## Ca2V2O7 (space group P-1)
r²SCAN results
strongest infrared line: 770 cm-1
strongest infrared line's intensity: 1354 km/mol
total infrared intensity: 9785 km/mol
highest polar longitudinal frequency: 992 cm-1

## AgCr3O8 (space group C2/m), calculated at 600 K
r2SCAN+U results
lattice thermal conductivity (a): 1.5 W/(m K)
lattice thermal conductivity (b): 2.1 W/(m K)
lattice thermal conductivity (c): 0.90 W/(m K)

## HoAuGe (space group P63mc), valence-band holes
HSE06 results
Seebeck coefficient at 900 K (doping 1e+18 per cm³): -24 μV/K
Seebeck coefficient at 900 K (doping 1e+19 per cm³): -22 μV/K
Seebeck coefficient at 900 K (doping 1e+20 per cm³): -8 μV/K

## Sr2P2Se6 (space group P21/c), holes
r2SCAN+SOC results
Seebeck coefficient at 600 K (doping 1e+18 per cm³): 716 μV/K
Seebeck coefficient at 600 K (doping 1e+19 per cm³): 518 μV/K
Seebeck coefficient at 600 K (doping 1e+20 per cm³): 322 μV/K
Seebeck coefficient at 600 K (doping 1e+21 per cm³): 136 μV/K